DFT results

DFT (r2SCAN) gives a Ga atom (neighbours O at 1.84, 1.92 and 2.02 Å; H at 1.58 Å; nearest metal Ga at 2.89 Å; 1.58 Å from the defect) at an O vacancy holding one H (charge -1; as H on metal; the missing O was bonded to 3 Ga; nearest metals Ga at 2.0 Å, Ga at 2.2 Å, Ga at 2.2 Å, Ga at 3.4 Å and In at 3.5 Å) in amorphous indium-gallium oxide (1:5 In:Ga) (remark: such values missed their lab check; a learned potential made the glass; it may ionize in a larger cell; metals trap two of the electrons, and in HSE06 such forms are almost never as stable as charge +1) a ⁷¹Ga quadrupolar coupling constant C_Q of 25.2 MHz and a ηQ of 0.42.

LAK on r2SCAN geometries predicts that a Ga atom (bonded to 5 O; 3.32 Å from the defect) at an O vacancy (charge 0; the missing O was bonded to 3 Ga; nearest metals Ga at 2.1 Å, Ga at 2.1 Å, Ga at 2.3 Å, Ga at 3.0 Å and Ga at 3.2 Å) in Ga2O3 in the amorphous phase (remark: such values missed their lab check; a learned potential made the glass) has a ⁷¹Ga quadrupolar coupling constant C_Q of 17.5 MHz.